- hexagonal tantalum molybdenum nitride Ta5MoN6 (P-6, hexagonal): PET-OMAD-S (machine-learned potential) formation energy -1.17 eV per atom
- tetragonal vanadium nickel silicide VNi6Si (P4/mmm, tetragonal): r²SCAN formation energy -0.31 eV per atom
- orthorhombic strontium calcium palladium phosphide SrCaPd2P2 (Pmm2, orthorhombic): r²SCAN formation energy -1.12 eV per atom
- BaZrP2 (R-3m): r²SCAN formation energy -1.36 eV per atom